DFT results

(1 1 0) Sc2HfIn3 surface [P4/mmm], 4.5 Å film by DFT (PBEsol) → calculated VBM–CBM gap 0.00 eV
ordered ZrSe1.5Te0.5 [C2/m], two-dimensional structure, 1 layer by r²SCAN+D3(BJ) → electron affinity (EA) 5.03 eV
ordered AlAs0.6Sb0.4 [Imm2] by DFT (PBEsol) (remark: without LO-TO splitting) → top zone-centre optical mode 351 1/cm
(1 0 1) Ti5Mn4Fe surface [P4/mmm], 5.8 Å film by DFT (PBEsol) (remark: doubtful) → surface energy 2.75 J m-2
Ba2PtAuAl4 [Amm2] by DFT (PBEsol) → V/N 24.1 Å³/atom
Ag2CdSiS2Se2 [C2], Te replacing Se, 1 in 8 by DFT-LDA (remark: doubtful: it includes the strain energy of another functional's geometry) → substitution energy 0.51 eV
Mg2HgZnTe4 [P3m1], (11-20) surface, 9.0 Å film by HSEsol → calculated VBM–CBM gap 2.36 eV
fluorite-type UN2, C replacing N, 1 in 32 by DFT (PBEsol) → substitution energy 3.57 eV
LaLu2NbO7 [Cmcm] by SevenNet-0 (machine-learned potential) → formation enthalpy -3.38 eV per atom
(1 0 0) Sc3GeN surface [P4/mbm], 12.2 Å film by DFT (r2SCAN) → vacuum work function 2.62 eV
AuGa2Se4 [P-42m], Fe replacing Ga, 1 in 8 by PET-OMat-S (machine-learned potential) → substitution energy 1.23 eV
CaV2O5 [Pmmn], Nb replacing vanadium, 25% Nb by SOGGA (remark: not the ground state; doubtful: the moment doesn't fit the electron count, so bands are partly filled on this k-mesh) → total magnetic moment per cell 3.25 Bohr magnetons, largest local spin magnetic moment μ_spin 1.152 Bohr magnetons
ordered TaMoS3.5Te0.5 [P3m1], neutral Mo vacancy (site 2 of 2), 36-atom cell by HSE06+D3(BJ) → density of electronic states g(E) within roughly 0.4 eV on either side of the Fermi level 0.314 states/eV per atom
tetragonal ZrO2, Pt replacing Zr, 1 in 16 by MS-PBEl (remark: doubtful: it includes the strain energy of another functional's geometry) → substitution energy 9.99 eV
MgAg2TeSe4 [Imma], neutral Mg vacancy, 32-atom cell by HISS → density of electronic states g(E) within roughly 0.4 eV on either side of the Fermi level 0.117 states/eV per atom
ordered CsAl0.5Ga0.5H2 [Pm] by DFT (r2SCAN) → crystal density 3.291 g/cm^3, mean nearest-neighbour (NN) distance of aluminum for a coordination number of 2 1.668 Å